Computed values

formula  space group  case  measured  method  theoretical bandgap energy [eV]
MgO  P3m1  -  MgO (phase not stated): band gap = 7.8 eV (bulk value, approximate)  HLE16  5.3
MgZnGaAl2  I4mm  -  -  HSE  0.0
Ba2 O1 Rb1 Sb1  P4/mmm, No. 123  -  -  LC-ωPBE  4.9
Ga3AlPAs3  P3m1  -  -  r2SCAN+D4  1.3
Sr2Mg3O5  Immm  +1.6% uniaxial strain along [001], other dimensions held  -  AK13  3.6
Mo2Ge  P-3m1  -  -  HSE  0.0
Ag1 In1  I41/amd, No. 141  -  -  HSE  0.0
Al3 As1 P1 Sb1  P3m1, No. 156  -  -  HSE  1.1